{"formula": "ordered In₀.₅Ga₀.₅Bi", "sg": "#115", "xc": "LDA", "volume [Å³/atom]": 33.5}
{"formula": "SnGeSi₂O₈", "sg": "#10", "case": "under uniaxial strain of +1% in the [010] direction", "xc": "r²SCAN", "theoretical smallest direct gap [eV]": 2.763}